formula & symmetry & functional & result \\
\hline
LiAgNiF$_4$ & Imma & r²SCAN+U & closest Li–F contact distance 1.97 Å; closest Ni–F contact distance 2.00 Å; closest Ag–F contact distance 2.23 Å \\
ScMn$_7$Fe$_5$ & Cm & r2SCAN & plasma frequency ω$_p$ 2.04 eV; Fermi-surface rms average of v$_F$ 1.94 ×10⁵ m/s; bulk resistivity × electron mean free path 27.5 ×10⁻¹⁶ Ω m²; minimum plasma frequency 1.81 eV; highest plasma frequency ω$_p$ in any direction 2.18 eV; best-axis ρλ 24.7 ×10⁻¹⁶ Ω m² \\
SrGdFe$_4$C$_4$ & P4/mmm & r2SCAN & Re ε$_r$ at 633 nm wavelength 3.3; optical dielectric constant (imaginary part, 633 nm) 15 \\
ScMnPt$_2$ & Pmmm & r2SCAN & heat of formation -1.0 eV atom⁻¹ \\
C$_{16}$H$_{20}$O & P2$_1$ & HSE06 & computed minimum direct energy gap 5.29 eV; computed band gap in the presence of spin-orbit coupling 4.95 eV \\
MoPt$_3$ & P4/mmm & r2SCAN & 4d-projected electron count per Mo site in the occupied bands 5.1; occupied Mo 4d band center relative to the Fermi level -3.17 eV; 5d-projected electron count per Pt site in the occupied bands 8.9; occupied Pt 5d band center relative to the Fermi level -3.68 eV \\
ordered Cs$_{0.75}$K$_{0.25}$H & Cmmm & r²SCAN+rVV10 & closest K–H contact distance 2.94 Å; closest Cs–H contact distance 3.07 Å \\
C$_{13}$H$_{15}$NO$_5$ & P$\bar{1}$ & r²SCAN+rVV10 & 2p-projected electron count per C site in the occupied bands 2.6; C 2p-band center vs. VBM (occupied states) -5.53 eV; 1s-projected electron count per H site in the occupied bands 0.7; H 1s-band center vs. VBM (occupied states) -5.58 eV; 2p-projected electron count per O site in the occupied bands 4.2; O 2p-band center vs. VBM (occupied states) -4.46 eV \\